Relaxed structures from a DFT study of Pt on In's site in InAl3As4 (P-43m)

They can include metastable forms and reference structures, such as a clean host or a free molecule. Learned potentials proposed many of the starting structures, and made any amorphous part.

A periodic cell (Al36As48In11Pt, charge -2, atomic moments summing to 0.6 μB), relaxed in r2SCAN:
96
Lattice="5.7807 11.5614 5.7807 5.7807 5.7807 -11.5614 -5.7807 11.5614 -5.7807" pbc="T T T"
As 1.429 18.668 -15.884
Al 2.874 17.345 -14.464
Al 2.91 23.121 -14.429
As 4.268 13.048 -13.072
As 1.51 15.824 -13.062
As 4.268 18.846 -13.07
In 5.777 11.526 -11.562
Al 2.885 14.434 -11.561
In 0 17.34 -11.575
In 5.777 17.353 -11.561
Al 2.895 20.236 -11.565
As 4.284 10.003 -10.066
As 7.287 13.045 -10.052
As -1.498 15.82 -10.063
As 4.279 15.822 -10.06
As 1.512 18.843 -10.053
As 7.284 18.841 -10.055
As 4.278 21.629 -10.062
As 1.517 13.041 -10.048
Al 5.821 8.578 -8.717
Al 2.903 11.51 -8.679
Al 0 14.427 -8.665
Al 5.788 14.439 -8.664
Al 2.892 17.323 -8.67
Al -0.002 20.218 -8.665
Al 5.789 20.24 -8.678
Al 2.886 23.123 -8.666
Al 8.647 23.121 -8.692
Al 5.738 26.09 -8.724
As 4.261 7.282 -7.289
As 1.495 10.039 -7.276
As 7.28 10.038 -7.3
As 4.27 13.048 -7.294
As -1.518 13.059 -7.296
As 1.498 15.828 -7.278
As 7.286 15.831 -7.29
As 4.274 18.845 -7.304
As 1.499 21.61 -7.279
As 7.299 21.607 -7.285
As 4.267 24.651 -7.309
As 10.094 18.708 -7.231
Al 2.892 8.651 -5.774
In -0.017 11.559 -5.778
In 5.808 11.566 -5.779
Al 2.892 14.436 -5.779
In -0.008 17.336 -5.754
In 5.794 17.344 -5.784
Al 8.713 20.149 -5.826
Al 2.898 20.22 -5.777
In 5.78 23.127 -5.815
Al -2.957 14.343 -5.733
Al 8.734 14.543 -5.733
As 1.509 7.262 -4.259
As -1.506 10.043 -4.271
As 4.283 10.052 -4.279
As 1.504 13.063 -4.264
As 7.31 13.091 -4.276
As -1.532 15.808 -4.281
As 4.279 15.828 -4.281
As 10.129 16.005 -4.326
As 7.296 18.839 -4.268
As 1.501 18.86 -4.26
As 4.294 21.614 -4.299
Al 2.877 5.727 -2.874
Al -0.005 8.656 -2.893
Al 2.887 11.544 -2.884
Al 5.783 14.443 -2.88
Al -0.008 14.455 -2.881
Al 2.893 17.341 -2.893
Al 8.677 17.304 -2.897
Al 5.779 20.215 -2.907
Al 2.879 23.074 -2.881
Al 0.047 20.31 -2.837
As 1.49 4.219 -1.493
As 4.263 7.266 -1.509
As 1.499 10.041 -1.498
As 4.256 13.068 -1.506
As 1.499 15.846 -1.5
As 7.267 15.831 -1.485
As -1.506 18.893 -1.504
As 4.256 18.862 -1.512
As 1.459 21.751 -1.449
Al 2.894 8.658 0.01
In 5.773 11.563 0.015
Al 8.652 14.432 0.004
Al 2.881 14.458 0.013
In 5.749 17.342 0.003
In -0.001 17.382 -0.001
Al 2.841 20.302 -0.047
As 4.271 10.048 1.507
As 7.291 13.054 1.521
As 4.276 15.822 1.525
As 1.502 18.889 1.501
Al 2.907 11.576 2.908
Al 5.729 14.359 2.942
Pt 5.778 11.562 5.755

A periodic cell (Al36As48In11Pt, atomic moments summing to 0.6 μB), relaxed in r2SCAN:
96
Lattice="5.7807 11.5614 5.7807 5.7807 5.7807 -11.5614 -5.7807 11.5614 -5.7807" pbc="T T T"
Al -0.02 14.565 -14.496
As 1.507 15.856 -13.052
As 4.271 24.702 -13.066
In 0.029 11.605 -11.607
Al 2.896 14.463 -11.559
In 0.003 17.375 -11.559
In 5.779 17.368 -11.561
Al 2.891 20.257 -11.567
In 5.778 23.191 -11.561
As 4.28 10.044 -10.069
As 1.524 13.079 -10.051
As 7.285 13.078 -10.054
As -1.492 15.852 -10.062
As 4.273 15.859 -10.06
As 1.514 18.877 -10.05
As 4.282 21.655 -10.07
As 7.294 18.87 -10.041
Al 5.765 8.595 -8.728
Al -0.018 8.706 -8.668
Al 2.895 11.548 -8.673
Al -2.817 11.605 -8.738
Al 0.026 14.481 -8.672
Al 5.77 14.462 -8.679
Al 8.669 17.337 -8.658
Al 2.891 17.36 -8.668
Al 5.785 20.265 -8.675
Al 2.892 23.15 -8.679
Al 2.807 5.83 -8.609
As 4.251 7.31 -7.271
As 7.276 10.033 -7.332
As 1.5 10.069 -7.274
As -1.479 13.096 -7.309
As 4.265 13.081 -7.297
As 1.507 15.872 -7.267
As 7.253 15.859 -7.292
As 4.263 18.886 -7.304
As 1.498 21.65 -7.288
As 7.32 21.612 -7.287
As 4.274 24.688 -7.327
As 10.136 18.675 -7.167
Al 2.89 2.922 -5.788
Al 2.89 8.696 -5.76
Al -2.906 8.763 -5.789
In 0.008 11.595 -5.777
In 5.799 11.58 -5.806
Al -2.926 14.387 -5.796
Al 2.892 14.47 -5.776
Al 8.685 14.555 -5.772
In -0.019 17.37 -5.755
In 5.766 17.382 -5.785
Al 8.698 20.178 -5.775
Al 2.884 20.259 -5.787
In -0.037 5.809 -5.743
As -4.359 12.881 -4.385
As 1.514 7.295 -4.256
As -1.475 10.071 -4.27
As 4.29 10.087 -4.276
As 1.511 13.097 -4.262
As 7.307 13.114 -4.286
As -1.541 15.823 -4.282
As 4.27 15.868 -4.28
As 10.023 16.067 -4.275
As 7.257 18.881 -4.258
As 4.306 21.644 -4.329
As 1.496 18.905 -4.241
Al -2.9 5.805 -2.898
Al 2.891 5.767 -2.883
Al 0.012 8.68 -2.878
Al 5.782 8.69 -2.887
Al -2.886 11.545 -2.897
Al 2.893 11.579 -2.888
Al -0.004 14.478 -2.886
Al 5.769 14.474 -2.894
Al 2.881 17.368 -2.884
Al 0.015 20.348 -2.848
As 1.498 4.262 -1.496
As -1.509 7.301 -1.511
As 4.264 7.303 -1.509
As 1.507 10.078 -1.5
As -1.52 13.092 -1.52
As 4.254 13.103 -1.511
As 1.493 15.873 -1.492
As 7.237 15.854 -1.473
As 4.245 18.89 -1.501
As 1.55 21.832 -1.5
In -0.003 5.783 -0.003
Al 2.887 8.684 0.003
In 5.774 11.6 -0.007
Al 2.883 14.481 0.013
Pt 0.009 22.969 0.001
As 4.272 10.084 1.491
As 7.303 13.09 1.493
As 1.502 18.919 1.502
As 4.278 15.817 1.555
Al 2.895 5.802 2.897
Al 5.786 14.38 2.946

A periodic cell (Al36As48In11Pt, charge +2, atomic moments summing to 0.6 μB), relaxed in r2SCAN:
96
Lattice="5.7807 11.5614 5.7807 5.7807 5.7807 -11.5614 -5.7807 11.5614 -5.7807" pbc="T T T"
Al 0.053 14.489 -14.461
Al 2.902 11.562 -14.434
As 4.273 13.088 -13.067
As 4.262 18.865 -13.073
As 4.258 24.629 -13.072
As 1.513 15.85 -13.039
Pt 5.768 5.821 -11.567
In -0.011 11.602 -11.555
In 5.781 17.361 -11.558
Al 2.882 20.235 -11.56
In 5.773 23.139 -11.557
Al 2.885 8.677 -11.52
Al 2.9 14.46 -11.543
In 0.006 17.363 -11.546
As 4.282 10.073 -10.066
As -1.498 15.848 -10.051
As 4.274 15.862 -10.051
As 4.274 21.628 -10.062
As 1.511 13.079 -10.043
As 7.289 13.087 -10.047
As 1.506 18.865 -10.043
As 7.289 18.878 -10.043
As 7.294 24.625 -10.044
Al 2.891 5.857 -8.686
Al -0.023 8.71 -8.65
Al 5.735 8.65 -8.696
Al -2.905 11.64 -8.659
Al 2.889 11.566 -8.662
Al 8.653 11.553 -8.685
Al 0.018 14.484 -8.663
Al 5.765 14.461 -8.677
Al 8.644 17.331 -8.681
Al 2.885 17.359 -8.659
Al 5.771 20.247 -8.66
Al 2.895 23.138 -8.686
As 4.272 7.3 -7.272
As 7.278 10.027 -7.32
As 1.508 10.066 -7.278
As -1.484 13.083 -7.287
As 4.266 13.087 -7.286
As 1.503 15.869 -7.258
As 7.255 15.865 -7.289
As 4.249 18.885 -7.276
As 7.293 21.613 -7.266
As 1.498 21.653 -7.288
As 4.273 24.671 -7.319
As 10.112 18.748 -7.208
Al 2.906 2.93 -5.795
In 0.005 5.811 -5.779
Al 2.898 8.7 -5.767
In 0.02 11.584 -5.772
In 5.793 11.58 -5.808
Al -2.905 14.435 -5.824
Al 2.886 14.471 -5.767
Al 8.674 14.495 -5.836
In -0.025 17.368 -5.758
In 5.751 17.373 -5.783
Al 2.859 20.264 -5.772
Al -2.891 8.701 -5.719
As 10.161 15.953 -4.367
As 1.52 7.299 -4.268
As -1.47 10.067 -4.265
As 4.297 10.085 -4.276
As -4.338 12.921 -4.348
As 1.516 13.083 -4.262
As 7.313 13.108 -4.291
As -1.537 15.812 -4.277
As 4.263 15.872 -4.272
As 7.252 18.876 -4.269
As 4.235 21.648 -4.254
As 1.485 18.895 -4.227
Al 0.037 2.891 -2.879
Al 2.9 5.787 -2.889
Al 0.022 8.677 -2.874
Al 5.786 8.691 -2.887
Al -2.866 11.524 -2.87
Al 2.901 11.574 -2.886
Al -0.003 14.454 -2.889
Al 5.775 14.48 -2.911
Al 2.87 17.357 -2.869
Al -0.062 20.282 -2.864
As 1.499 4.292 -1.494
As 4.272 7.305 -1.506
As 1.512 10.078 -1.497
As 4.277 13.1 -1.516
As 1.491 15.847 -1.493
As 7.299 15.861 -1.538
As 4.245 18.883 -1.496
As 1.42 21.735 -1.375
In 0.002 5.814 0.002
Al 2.885 8.68 -0.002
In 5.768 11.589 -0.013
Al 2.893 14.465 0.003
As 4.263 10.088 1.495
As 7.286 13.094 1.484
As 4.291 15.824 1.526

A periodic cell (Al18As24In5Pt, charge -3), relaxed in r2SCAN:
48
Lattice="-5.7807 -5.7807 5.7807 -5.7807 5.7807 5.7807 -5.7807 0 -11.5614" pbc="T T T"
As -7.275 1.502 -7.335
Al -8.707 2.92 -5.882
Al -8.721 -2.943 -5.762
In -5.765 0.011 -5.835
As -10.142 -4.359 -4.39
As -12.93 4.362 -4.404
As -7.268 -1.496 -4.311
As -10.049 1.513 -4.312
Al -11.512 -2.937 -2.975
Al -11.617 2.912 -2.958
Al -5.76 -2.866 -2.906
Al -8.662 0.015 -2.928
Al -2.803 0.058 -2.872
As -10.043 4.267 -1.554
As -7.272 -4.271 -1.531
As -10.05 -1.494 -1.535
As -4.217 -1.509 -1.535
As -13.081 1.499 -1.526
As -7.258 1.513 -1.533
Al -8.649 -2.861 -0.029
In -11.574 0.003 -0.034
In -5.725 0.001 -0.038
Al -8.652 2.913 -0.031
As -10.032 -4.271 1.469
As -13.081 -1.502 1.468
As -7.248 -1.487 1.473
As -10.046 1.511 1.472
As -4.224 1.497 1.462
As -7.257 4.27 1.488
Al -11.545 -2.866 2.842
Al -2.805 -0.066 2.796
Al -14.499 0.059 2.808
Al -5.791 -2.934 2.913
Al -8.641 0.015 2.868
Al -5.689 2.909 2.894
As -10.035 -1.499 4.247
As -4.239 -1.511 4.233
As -7.166 -4.352 4.324
As -7.255 1.514 4.251
As -4.359 4.348 4.331
Al -8.583 -2.938 5.701
In -5.758 -0.035 5.746
In -11.534 0.015 5.769
Al -8.591 2.924 5.824
As -7.277 -1.507 7.264
As -10.026 1.506 7.275
Al -8.714 -0.064 8.701
Pt -11.535 0.007 11.511

A periodic cell (Al18As24In5Pt, charge -2, atomic moments summing to 0.6 μB), relaxed in r2SCAN with forces of up to 0.17 eV/Å left:
48
Lattice="-5.7807 -5.7807 5.7807 -5.7807 5.7807 5.7807 -5.7807 0 -11.5614" pbc="T T T"
As -7.381 1.517 -7.295
Al -8.767 -3.025 -5.762
In -5.875 -0.023 -5.848
Al -8.781 2.979 -5.842
As -10.161 -4.417 -4.256
As -7.339 -1.565 -4.313
As -10.09 1.501 -4.317
As -13.042 -1.551 -4.249
Al -2.958 -0.085 -3.058
Al -11.62 2.931 -2.969
Al -11.548 -2.949 -2.881
Al -8.699 -0.018 -2.938
As -4.286 -1.523 -1.554
As -13.104 1.492 -1.562
As -7.289 1.483 -1.566
As -7.28 -4.324 -1.512
As -10.056 -1.514 -1.509
As -10.087 4.227 -1.508
Al -8.665 -2.913 -0.027
In -11.599 -0.004 -0.035
In -5.771 0.012 -0.038
Al -8.68 2.828 -0.029
As -10.121 -4.306 1.412
As -1.439 -1.341 1.399
As -7.262 4.217 1.42
As -13.079 -1.521 1.494
As -7.272 -1.514 1.458
As -10.067 1.456 1.501
As -4.271 1.462 1.526
Al -5.767 -2.962 2.806
Al -11.519 -2.874 2.879
Al -8.684 -0.067 2.912
Al -2.921 -0.08 2.891
Al -14.48 -0.032 2.89
Al -11.588 2.859 2.87
Al -5.713 2.965 2.924
As -7.331 -4.402 3.986
As -7.264 1.505 4.23
As -9.929 -1.658 4.333
As -4.316 -1.596 4.276
In -11.474 -0.068 5.701
Pt -6.072 -5.375 5.811
In -5.812 -0.044 5.757
Al -8.596 2.94 5.756
Al -8.272 -3.319 5.906
As -9.992 1.492 7.212
Al -8.746 -0.084 8.69
As -10.266 -1.273 10.216

A periodic cell (Al36As48In11Pt, atomic moments summing to 0.6 μB), relaxed in r2SCAN:
96
Lattice="5.7807 11.5614 5.7807 5.7807 5.7807 -11.5614 -5.7807 11.5614 -5.7807" pbc="T T T"
Al 2.893 11.546 -14.432
As 1.506 15.842 -13.081
As 4.248 24.617 -13.067
Al 2.835 8.72 -11.557
In 5.787 11.571 -11.553
Al 2.888 14.456 -11.569
In 0.002 17.344 -11.574
In 5.768 17.359 -11.57
Al 2.876 20.223 -11.577
In 5.771 23.133 -11.553
In -0.054 11.616 -11.549
As 4.264 10.066 -10.068
As 1.509 13.078 -10.05
As -1.495 15.842 -10.053
As 4.267 15.847 -10.062
As 1.501 18.849 -10.053
As 4.253 21.62 -10.069
As 7.291 13.074 -10.039
As 7.271 18.861 -10.041
As 7.299 24.606 -10.037
Al 5.769 8.608 -8.766
Al -0.013 8.686 -8.659
Al 2.888 11.559 -8.669
Al 0.015 14.467 -8.661
Al 5.77 14.459 -8.675
Al 2.884 17.346 -8.662
Al 0.005 20.239 -8.664
Al 5.756 20.246 -8.667
Al 2.878 23.129 -8.677
Al 5.795 26.046 -8.723
Al -2.941 11.578 -8.575
Al 8.661 17.376 -8.619
As 4.278 7.277 -7.321
As 7.265 10.005 -7.34
As 1.509 10.056 -7.281
As -1.487 13.081 -7.281
As 4.264 13.078 -7.291
As 7.259 15.849 -7.285
As 1.502 15.859 -7.257
As 4.244 18.873 -7.274
As 1.493 21.639 -7.27
As 7.229 21.654 -7.271
As 4.249 24.677 -7.322
As 10.031 18.862 -7.179
Al 2.882 2.901 -5.77
In 0.029 5.774 -5.79
Al 2.907 8.663 -5.792
In 5.787 11.55 -5.817
In 0.011 11.564 -5.771
Al -2.904 14.43 -5.793
Al 2.889 14.456 -5.767
Al 8.666 14.468 -5.805
In 5.76 17.361 -5.78
Al 2.867 20.256 -5.751
Al -2.842 8.634 -5.719
In -0.004 17.374 -5.743
As -4.342 12.926 -4.438
As 10.173 15.902 -4.446
As 1.53 7.283 -4.273
As -1.459 10.041 -4.254
As 4.288 10.058 -4.284
As 1.516 13.068 -4.26
As 7.284 13.075 -4.293
As -1.515 15.82 -4.281
As 4.266 15.852 -4.269
As 7.265 18.87 -4.278
As 1.489 18.898 -4.211
As 4.228 21.651 -4.228
Al 8.714 17.353 -2.977
Al 2.905 5.78 -2.879
Al 0.037 8.662 -2.868
Al -2.905 11.546 -2.944
Al 2.905 11.556 -2.883
Al -0.005 14.449 -2.887
Al 5.778 14.457 -2.897
Al -2.899 17.318 -2.898
Al 2.877 17.345 -2.871
Al -0.014 2.881 -2.829
Al -0.015 20.29 -2.786
As 7.323 15.843 -1.55
As 1.512 4.287 -1.496
As -1.5 7.29 -1.505
As 4.274 7.306 -1.49
As 1.525 10.062 -1.478
As -1.535 13.066 -1.536
As 4.274 13.081 -1.499
As 1.49 15.838 -1.492
As 4.28 18.843 -1.503
As 1.473 21.654 -1.258
Al 2.908 8.688 0.041
In 5.772 11.579 0.028
Al 2.883 14.456 0.015
As 7.279 13.078 1.543
As 4.292 15.825 1.518
As 4.277 10.088 1.559
Pt 5.72 11.605 5.661

A periodic cell (Al18As24In5Pt, atomic moments summing to 1.8 μB), relaxed in r2SCAN:
48
Lattice="-5.7807 -5.7807 5.7807 -5.7807 5.7807 5.7807 -5.7807 0 -11.5614" pbc="T T T"
Pt -5.781 -0.011 -11.516
As -7.215 -1.441 -10.083
Al -8.648 0.001 -8.639
As -10.044 -1.513 -7.256
As -7.299 1.51 -7.226
As -10.13 4.341 -7.168
Al -8.691 -2.919 -5.753
In -11.561 -0.018 -5.739
In -5.788 -0.015 -5.73
Al -8.696 2.904 -5.722
As -10.133 -4.357 -4.307
As -13.079 -1.507 -4.217
As -7.302 -1.533 -4.235
As -10.057 1.487 -4.231
Al -11.579 -2.923 -2.866
Al -11.549 2.902 -2.87
Al -14.475 0.003 -2.833
Al -8.67 -0.019 -2.846
Al -2.869 -0.019 -2.823
Al -5.778 2.873 -2.842
As -7.296 -4.296 -1.475
As -10.052 -1.543 -1.478
As -4.282 -1.517 -1.463
As -13.064 1.51 -1.48
As -7.282 1.483 -1.452
As -10.055 4.268 -1.458
Al -8.669 -2.915 0.045
In -11.562 -0.019 0.017
Al -8.67 2.877 0.044
In -5.774 -0.016 0.066
As -13.057 -1.513 1.548
As -10.058 1.483 1.539
As -7.284 4.272 1.544
As -10.047 -4.296 1.562
As -7.285 -1.537 1.563
As -4.278 1.511 1.573
Al -14.472 -0.019 2.911
Al -8.672 -0.02 2.933
Al -11.565 2.871 2.928
Al -5.765 -2.923 2.953
Al -5.797 2.903 2.959
As -10.037 -1.538 4.322
As -7.289 1.487 4.32
As -7.21 -4.358 4.397
Al -8.649 -2.92 5.843
In -11.55 -0.016 5.812
Al -8.647 2.902 5.813
As -10.047 1.508 7.316

A periodic cell (Al36As48In11Pt, atomic moments summing to 1.8 μB), relaxed in r2SCAN:
96
Lattice="5.7807 11.5614 5.7807 5.7807 5.7807 -11.5614 -5.7807 11.5614 -5.7807" pbc="T T T"
Pt 0.004 17.338 -17.336
Al 0.01 14.485 -14.478
As 1.502 15.844 -13.06
As 4.264 24.629 -13.076
In -0.004 11.576 -11.561
Al 2.891 14.458 -11.56
In -0.002 17.353 -11.562
Al 2.887 20.23 -11.563
Al 2.922 8.648 -11.544
As 4.28 10.072 -10.059
As -1.5 15.844 -10.059
As 4.279 15.846 -10.059
As 1.508 18.85 -10.051
As 4.282 21.618 -10.065
As 1.51 13.076 -10.049
As 7.29 13.073 -10.05
As 7.306 18.848 -10.034
As 7.292 24.626 -10.048
Al 2.913 5.797 -8.695
Al 5.767 8.649 -8.7
Al -0.006 8.682 -8.667
Al 2.89 11.56 -8.668
Al 0.001 14.462 -8.668
Al 5.782 14.458 -8.673
Al 2.888 17.34 -8.669
Al 5.784 20.233 -8.668
Al 2.894 23.119 -8.674
Al -2.916 11.579 -8.646
As 4.268 7.299 -7.285
As 7.28 10.036 -7.305
As 1.502 10.063 -7.28
As -1.506 13.08 -7.292
As 4.269 13.08 -7.292
As 1.501 15.848 -7.272
As 7.279 15.844 -7.285
As 4.265 18.857 -7.289
As 1.5 21.626 -7.282
As 7.3 21.598 -7.271
As 4.271 24.653 -7.312
Al 2.893 2.901 -5.784
In -0.001 5.795 -5.783
Al -2.92 8.705 -5.768
Al 2.892 8.681 -5.777
In -0.002 11.572 -5.782
In 5.792 11.573 -5.794
Al -2.921 14.429 -5.792
Al 2.889 14.455 -5.775
Al 8.696 14.483 -5.792
In -0.015 17.354 -5.768
In 5.78 17.354 -5.783
Al 2.882 20.236 -5.776
As -4.357 12.995 -4.355
As 10.127 15.919 -4.351
As 1.511 7.295 -4.269
As -1.499 10.064 -4.278
As 4.289 10.068 -4.28
As 1.509 13.07 -4.271
As 7.311 13.086 -4.279
As -1.525 15.818 -4.281
As 4.278 15.847 -4.28
As 7.279 18.858 -4.269
As 4.254 21.629 -4.264
As 1.5 18.867 -4.248
Al 0.017 2.868 -2.858
Al -2.887 5.772 -2.886
Al 2.892 5.779 -2.89
Al -0.001 8.678 -2.888
Al 5.784 8.675 -2.891
Al -2.92 11.554 -2.918
Al 2.892 11.559 -2.891
Al -0.004 14.45 -2.893
Al 5.783 14.456 -2.897
Al 2.886 17.339 -2.885
Al -0.014 20.264 -2.864
As 1.502 4.291 -1.499
As -1.514 7.297 -1.512
As 4.268 7.299 -1.51
As 1.503 10.064 -1.501
As -1.531 13.073 -1.529
As 4.271 13.077 -1.514
As 1.497 15.837 -1.498
As 7.297 15.846 -1.525
As 4.247 18.873 -1.507
As 1.427 21.701 -1.433
In -0.002 5.799 -0.001
Al 2.887 8.676 0.004
In -0.003 11.578 -0.002
In 5.777 11.573 0
Al 2.891 14.452 0.005
In -0.002 17.356 -0.001
As 4.276 10.064 1.499
As 7.29 13.076 1.5
As 4.289 15.818 1.52
Al 2.885 5.772 2.887
Al 2.92 11.554 2.921
As 4.362 12.987 4.362

A periodic cell (Al18As24In5Pt, charge +3), relaxed in HSE06:
48
Lattice="-5.7807 -5.7807 5.7807 -5.7807 5.7807 5.7807 -5.7807 0 -11.5614" pbc="T T T"
Al -8.673 0.098 -8.662
As -7.312 1.548 -7.241
Al -8.655 -2.874 -5.875
In -5.794 -0.006 -5.747
Al -8.679 2.916 -5.684
As -10.157 -4.377 -4.386
As -7.323 -1.549 -4.289
As -10.043 1.476 -4.273
Al -11.646 -2.88 -2.888
Al -2.909 -0.081 -2.901
Al -8.658 -0.03 -2.886
Al -11.459 2.918 -2.915
Al -5.77 2.857 -2.874
As -7.314 -4.29 -1.551
As -13.032 1.552 -1.559
As -10.039 -1.569 -1.547
As -4.334 -1.501 -1.515
As -7.287 1.484 -1.505
As -10.055 4.295 -1.479
As -15.936 -1.378 -1.402
In -11.529 -0.009 -0.058
Al -8.669 -2.933 -0.006
In -5.807 -0.005 0.036
Al -8.67 2.866 -0.01
As -1.428 -1.392 1.402
As -10.03 -4.288 1.533
As -7.294 -1.564 1.527
As -13.007 -1.497 1.497
As -10.052 1.487 1.488
As -7.289 4.3 1.461
As -4.315 1.555 1.553
Al -5.702 -2.883 2.869
Al -14.432 -0.083 2.884
Al -8.682 -0.031 2.867
Al -11.577 2.856 2.855
Al -5.893 2.921 2.9
As -4.252 -1.478 4.237
As -10.013 -1.556 4.268
As -7.303 1.475 4.26
As -7.187 -4.378 4.377
In -11.542 -0.012 5.723
Al -8.666 2.913 5.673
Pt -5.789 -5.767 5.785
In -5.778 0.014 5.77
Al -8.685 -2.876 5.867
As -10.037 1.541 7.23
As -7.311 -1.467 7.308
Al -8.669 0.101 8.648

A periodic cell (Al18As24In5Pt, charge +2, net moment 1 μB), relaxed in HSE06:
48
Lattice="-5.7807 -5.7807 5.7807 -5.7807 5.7807 5.7807 -5.7807 0 -11.5614" pbc="T T T"
As -7.296 1.533 -7.26
Al -8.652 -2.893 -5.871
In -5.78 -0.007 -5.76
Al -8.648 2.925 -5.722
As -10.129 -4.406 -4.432
As -13.063 -1.486 -4.27
As -7.32 -1.539 -4.3
As -10.041 1.51 -4.288
Al -11.489 2.967 -2.956
Al -11.609 -2.929 -2.931
Al -2.908 -0.067 -2.867
Al -8.665 -0.013 -2.9
Al -14.406 0.081 -2.93
Al -5.761 2.867 -2.87
As -10.041 -1.571 -1.562
As -13.011 1.565 -1.578
As -7.315 -4.291 -1.546
As -4.343 -1.504 -1.503
As -7.285 1.487 -1.498
As -10.044 4.294 -1.497
As -15.828 -1.342 -1.421
In -11.524 -0.001 -0.068
Al -8.669 -2.921 -0.002
Al -8.667 2.876 -0.003
In -5.809 -0.002 0.056
As -1.51 -1.335 1.423
As -10.027 -4.291 1.538
As -12.993 -1.499 1.493
As -10.051 1.489 1.493
As -7.292 4.301 1.49
As -7.293 -1.568 1.553
As -4.332 1.565 1.573
Al -5.737 -2.931 2.925
Al -14.43 -0.071 2.86
Al -8.673 -0.013 2.892
Al -2.932 0.084 2.924
Al -11.582 2.866 2.86
Al -5.852 2.968 2.948
As -10.02 -1.539 4.288
As -4.275 -1.494 4.261
As -7.299 1.511 4.283
As -7.227 -4.401 4.439
In -11.553 -0.004 5.749
Al -8.685 2.928 5.719
In -5.777 0.02 5.775
Pt -5.781 5.724 5.774
Al -8.692 -2.887 5.868
As -10.043 1.534 7.259

A periodic cell (Al18As24In5Pt, charge +1), relaxed in HSE06:
48
Lattice="-5.7807 -5.7807 5.7807 -5.7807 5.7807 5.7807 -5.7807 0 -11.5614" pbc="T T T"
As -7.288 1.517 -7.286
Al -8.647 -2.914 -5.87
In -5.774 -0.007 -5.778
Al -8.619 2.936 -5.763
As -10.095 -4.452 -4.495
As -13.038 -1.507 -4.291
As -7.32 -1.531 -4.312
As -10.04 1.545 -4.305
Al -11.574 -2.986 -2.988
Al -11.524 3.025 -3.005
Al -8.675 0.002 -2.915
Al -14.359 0.063 -2.945
Al -5.752 2.874 -2.869
Al -2.914 -0.051 -2.837
As -10.046 -1.58 -1.584
As -12.984 1.581 -1.602
As -7.317 -4.293 -1.544
As -4.356 -1.507 -1.495
As -7.287 1.49 -1.496
As -10.037 4.295 -1.517
As -15.735 -1.301 -1.43
In -11.519 0.002 -0.084
Al -8.671 -2.912 -0.002
Al -8.667 2.887 0
In -5.814 0.001 0.072
As -1.592 -1.28 1.421
As -10.029 -4.295 1.535
As -12.979 -1.503 1.488
As -10.052 1.49 1.493
As -7.299 4.305 1.514
As -7.288 -1.578 1.576
As -4.356 1.579 1.594
Al -14.428 -0.058 2.832
Al -8.662 0.003 2.907
Al -2.978 0.066 2.939
Al -11.591 2.874 2.862
Al -5.774 -2.99 2.985
Al -5.818 3.021 2.994
As -10.024 -1.524 4.302
As -4.301 -1.513 4.281
As -7.301 1.546 4.302
As -7.262 -4.447 4.504
In -11.562 0.001 5.768
In -5.777 0.028 5.775
Al -8.712 2.942 5.765
Pt -5.772 5.634 5.764
Al -8.701 -2.905 5.863
As -10.051 1.52 7.286

A periodic cell (Al18As24In5Pt, net moment 3 μB), relaxed in HSE06:
48
Lattice="-5.7807 -5.7807 5.7807 -5.7807 5.7807 5.7807 -5.7807 0 -11.5614" pbc="T T T"
Pt -5.783 -0.011 -11.515
As -7.21 -1.434 -10.089
Al -8.646 0.003 -8.647
As -10.039 -1.509 -7.258
As -7.301 1.511 -7.228
As -10.137 4.349 -7.16
Al -8.698 -2.927 -5.754
In -11.56 -0.019 -5.739
In -5.787 -0.012 -5.732
Al -8.7 2.908 -5.725
As -10.141 -4.365 -4.313
As -13.082 -1.505 -4.216
As -7.304 -1.537 -4.244
As -10.053 1.488 -4.229
Al -11.581 -2.927 -2.873
Al -5.789 -2.908 -2.851
Al -11.55 2.907 -2.877
Al -14.478 0.003 -2.826
Al -8.669 -0.022 -2.847
Al -2.863 -0.018 -2.817
Al -5.774 2.871 -2.843
As -7.3 -4.3 -1.476
As -10.059 -1.543 -1.479
As -4.28 -1.52 -1.463
As -13.062 1.513 -1.484
As -7.284 1.485 -1.456
As -10.056 4.268 -1.46
Al -8.67 -2.913 0.044
In -11.564 -0.017 0.02
Al -8.671 2.878 0.045
In -5.775 -0.017 0.063
As -10.059 1.485 1.545
As -7.284 4.27 1.547
As -10.04 -4.299 1.563
As -13.059 -1.517 1.55
As -7.279 -1.541 1.565
As -4.282 1.513 1.573
Al -14.477 -0.018 2.905
Al -8.671 -0.022 2.933
Al -5.763 -2.927 2.96
Al -5.794 2.908 2.964
As -10.035 -1.54 4.327
As -7.289 1.489 4.319
As -7.202 -4.364 4.403
Al -8.643 -2.926 5.844
In -11.55 -0.015 5.815
Al -8.643 2.906 5.816
As -10.042 1.51 7.319

A periodic cell (Al18As24In5Pt, charge -1, net moment 2 μB), relaxed in HSE06:
48
Lattice="-5.7807 -5.7807 5.7807 -5.7807 5.7807 5.7807 -5.7807 0 -11.5614" pbc="T T T"
As -7.293 1.521 -7.279
Al -8.717 -2.946 -5.786
In -5.783 -0.001 -5.787
Al -8.689 2.951 -5.815
As -10.179 -4.41 -4.423
As -7.314 -1.519 -4.298
As -10.06 1.549 -4.29
Al -11.554 -2.956 -2.956
Al -5.795 -2.883 -2.896
Al -8.682 0.015 -2.911
Al -11.593 2.969 -2.944
Al -2.845 0.021 -2.836
As -7.304 -4.284 -1.525
As -10.06 -1.53 -1.543
As -4.279 -1.502 -1.511
As -15.808 -1.375 -1.505
As -13.048 1.533 -1.536
As -7.28 1.502 -1.503
As -10.049 4.284 -1.518
Al -8.67 -2.885 -0.001
In -11.564 -0.004 -0.034
In -5.773 -0.006 0.024
Al -8.669 2.9 -0.001
As -10.038 -4.285 1.519
As -13.058 -1.498 1.504
As -7.276 -1.529 1.538
As -1.52 -1.358 1.491
As -10.06 1.503 1.499
As -4.293 1.53 1.53
As -7.289 4.288 1.512
Al -14.496 0.02 2.831
Al -11.547 -2.883 2.889
Al -8.657 0.015 2.904
Al -2.922 0.012 2.918
Al -5.749 2.966 2.934
Al -5.789 -2.959 2.953
As -10.027 -1.518 4.29
As -4.292 -1.513 4.287
As -7.281 1.549 4.285
As -7.169 -4.408 4.424
Al -8.627 -2.942 5.783
In -11.554 0.002 5.778
In -5.778 0.012 5.776
Al -8.646 2.955 5.814
Pt -5.772 5.598 5.767
As -7.266 -1.51 7.267
As -10.046 1.522 7.275
Al -8.636 0.012 8.637
